Computed values

Ba3Zn2Ge4 (C2/m) was studied in r2SCAN meta-GGA, where its a equals 12.51 angstrom, its unit-cell edge length b equals 4.384 angstrom, its cell parameter along the c axis equals 9.034 angstrom, its crystal density equals 5.593 g/cm^3, its average nearest-neighbour interatomic distance equals 2.814 angstrom and its cell angle beta (conventional cell) equals 92.93 deg.